Simulation summary

clean amorphous InGaZnO4, F atom (bonded to W; one of 4 alike) of intact adsorbed WF6, adsorption density 0.86 nm⁻²; r2SCAN ΔSCF on r2SCAN+rVV10 geometries (remark: not checked against measurements; one small patch, and a learned potential made the glass; partly dissociated, with a bond stretched by over 18%; a bond of the surface opens); F 1s XPS shift due to initial-state effects, relative to W-bound F in WF6 vapor -0.74 eV
dehydrated amorphous SiO2 with strained, exposed Si sites and 1.4 free OH/nm², F atom (in F5W; bonded to W; one of 5 alike) of reacted WF6 (split into F5W (on O) and F (on Si)), adsorption density 0.69 nm⁻²; r2SCAN ΔSCF on r2SCAN+rVV10 geometries (remark: not checked against measurements; one small patch, and a learned potential made the glass; the surface is metastable, as it has a lower form; other products may be lower); F 1s XPS shift due to initial-state effects, relative to W-bound F in WF6 vapor -0.47 eV